With HSE, we obtain for monoclinic MgAl6O10 [Cm, no. 8] a net magnetization of 0.0 Bohr magnetons per atom.

With r²SCAN, we obtain for tetragonal ZrTi2O6 [P4_2/mnm, no. 136] a net magnetization of 0.0 Bohr magnetons per atom.

Calculations on trigonal CsSnSbTe3 [P3m1, no. 156] with r²SCAN+rVV10 yield a net magnetization of 0.0 Bohr magnetons per atom.

Calculations on Sr2YO3 [Immm] with r²SCAN yield a net magnetization of 0.0 Bohr magnetons per atom.

Calculations on monoclinic Be2Ge2AsP3 [C2, no. 5] with r²SCAN+rVV10 yield a net magnetization of 0.0 Bohr magnetons per atom.

With r²SCAN, we obtain for Y2Ni4GeP3 [P4mm] a net magnetization of 0.0 Bohr magnetons per atom.

Calculations on ZrMoAl [Cmcm] with r²SCAN yield a net magnetization of 0.0 Bohr magnetons per atom.

With r²SCAN, we obtain for tetragonal HoRh2Sn [I4/mmm, no. 139] (remark: 4f moments left out) a net magnetization of 0.0 Bohr magnetons per atom.

Calculations on hexagonal NaU3O8 [P-62m, no. 189] with r²SCAN yield a net magnetization of 0.0 Bohr magnetons per atom.

Calculations on MgPdAl [Imma] with r²SCAN yield a net magnetization of 0.0 Bohr magnetons per atom.

With r²SCAN+rVV10, we obtain for YMgGa [P-62m] a net magnetization of 0.0 Bohr magnetons per atom.

Calculations on TiNb2C3 [P-3m1] with r²SCAN yield a net magnetization of 0.0 Bohr magnetons per atom.

Calculations on Ho2S3 [Pnma] with r²SCAN (remark: 4f moments left out) yield a net magnetization of 0.0 Bohr magnetons per atom.

Calculations on orthorhombic Ca3Au4Ga4 [Immm, no. 71] with r²SCAN yield a net magnetization of 0.0 Bohr magnetons per atom.

With r²SCAN+U, we obtain for tetragonal Gd2Ni2O5 [P4/mmm, no. 123] a net magnetization of 0.0 Bohr magnetons per atom.

With r²SCAN, we obtain for orthorhombic CsNd2CuSe4 [Cmcm, no. 63] (remark: 4f moments left out) a net magnetization of 0.0 Bohr magnetons per atom.

Calculations on tetragonal Y2Sc2O [P4/mmm, no. 123] with r²SCAN yield a net magnetization of 0.0 Bohr magnetons per atom.

Calculations on Ta6Co16Si7 [Fm-3m] with r²SCAN (remark: the magnetic order is undecided) yield a net magnetization of 0.0 Bohr magnetons per atom.

With r²SCAN, we obtain for Y6Al2SiS14 [P3] a net magnetization of 0.0 Bohr magnetons per atom.

With r²SCAN, we obtain for hexagonal Lu3Hg5Tl [P6_3/mcm, no. 193] a net magnetization of 0.0 Bohr magnetons per atom.

Calculations on Y10Sn4C3 [I4/mmm] with r²SCAN yield a net magnetization of 0.0 Bohr magnetons per atom.

With r²SCANh, we obtain for orthorhombic AlTi2O5 [Cmcm, no. 63] a net magnetization of 0.0 Bohr magnetons per atom.

Calculations on orthorhombic ZnAlAsS [Pmn2_1, no. 31] with r²SCAN+rVV10 yield a net magnetization of 0.0 Bohr magnetons per atom.

With r²SCAN, we obtain for rhombohedral Mg3Nb2O8 [R-3m, no. 166] a net magnetization of 0.0 Bohr magnetons per atom.

With r²SCAN, we obtain for orthorhombic Nb12AlSn3 [Pmmm, no. 47] a net magnetization of 0.0 Bohr magnetons per atom.

With r²SCAN+D4, we obtain for Bi2O2Se [I4/mmm] a net magnetization of 0.0 Bohr magnetons per atom.

Calculations on tetragonal AgHg24Zn7Se32 [I-42m, no. 121] with r²SCAN+rVV10 yield a net magnetization of 0.0 Bohr magnetons per atom.

Calculations on Y7Al24VO48 [P1] with r²SCAN (remark: the magnetic order is undecided) yield a net magnetization of 0.0 Bohr magnetons per atom.

With r²SCAN, we obtain for hexagonal BaZnOTe [P6_3mc, no. 186] a net magnetization of 0.0 Bohr magnetons per atom.

With r²SCAN+rVV10, we obtain for trigonal MnPt2Se6 [P-31m, no. 162] (remark: the magnetic order is undecided) a net magnetization of 0.3 Bohr magnetons per atom.

Calculations on triclinic Ni5Rh6 [P-1, no. 2] with r²SCAN+rVV10 yield a net magnetization of 0.7 Bohr magnetons per atom.

With r²SCAN+U, we obtain for Ba4Ti6Si4O25 [C2/m] a net magnetization of 0.1 Bohr magnetons per atom.